Calculations on Co2AlSi2 (P-3m1) with HSE06 yield a cell volume per atom of 11.9 Å3/atom.
Calculations on Li<sub>2</sub>KSeCl (I4mm, #107) with r2SCAN yield a cell volume per atom of 23.1 Å3/atom.
Calculations on AsPTe3 (Cm) with r2SCAN+D3(BJ) yield an average bond length from As to its 3 closest atoms of 2.722 angstrom and an average bond length from P to its 3 closest atoms of 2.659 angstrom.
With optB86b-vdW, we obtain for AgPt<sub>3</sub> (I4/mmm, #139) a theoretical bandgap of 0.00 eV.
With HSE06, we obtain for RbNaNb2O6 (Pm) (remark: doubtful: the cell's symmetry or starting geometry may have kept it from a lower structure) a theoretical min. direct gap of 3.482 eV.
Calculations on ZnCdMg<sub>2</sub>Te<sub>4</sub> (P-4m2, #115) (+3% biaxial strain in the (110) plane, other dimensions held) with PBEsol yield a strain energy of 14.35 meV/atom and a mean in-plane stress (negative in compression) of 2.311 GPa.
With BLYP, we obtain for CdAuBaGe<sub>2</sub> (I-4m2, #119) a DOS near E<sub>F</sub> (about ±0.2 eV) of 0.284 states/eV per atom.
With evGW@r2SCAN, we obtain for InSb<sub>3</sub>STe<sub>5</sub> (Cm, #8) a theoretical bandgap of 0.57 eV.